Simulation summary

Formula  Theory  Remark  Neutral formation energy from bcc Mo and bcc W [eV]
Mo_W in freestanding 1L WS2 (2H phase, biaxial strain ε = −2%)  rev-vdW-DF2  not checked against measurements  -0.21